Calculated properties

thermal ALD of Ru on Ru(0001) from Ru(CH2CHCH2)2(cod), then HI, then H2, doses: 10 Pa for 2 s then 100 Pa for 10 s then 100 Pa for 10 s, with 5 s purges, cod: 1,5-cyclooctadiene
functional: a mean-field microkinetic model on r2SCAN+rVV10//rev-vdW-DF2 (worse than guessing on published processes)
remark: this model missed its lab check; the model has no sink for the precursor's carbon, so any that stays limits growth; no growth of Ru; that may be false, as this functional puts deposition too far uphill
net Ru growth per cycle (200 °C): 0.00 atoms/nm²